According to DD-PBE0 on HSE06 geometries, an O monovacancy next to Ga-site Ca in monoclinic gallium oxide (charge +3, spin 1, on the Ga site with 4 O at a mean 1.84 Å and the O site with 3 Ga at a mean 1.91 Å, about C1 symmetry, nucleus: Ga with 6 O at 1.92 to 2.07 Å, 2.07 Å from the atom with the most spin, mean of 2 alike) (remark: the sign means little, as η is near 1) has a ⁶⁹Ga quadrupolar coupling constant C_Q of -14.4 MHz.

At the r2SCAN on HSE06 geometries level, Ga-site Sn next to Ga-site Ca in wurtzite gallium nitride in P63mc, no. 186 (charge +1, spin 1/2, about C1 symmetry, nucleus: Ga with 4 N at 1.92 to 1.96 Å, 1.96 Å from the atom with the most spin) shows a ⁶⁹Ga quadrupolar coupling constant C_Q of 18.6 MHz and a N↑ − N↓ in the atom's Voronoi cell of -0.008 electrons.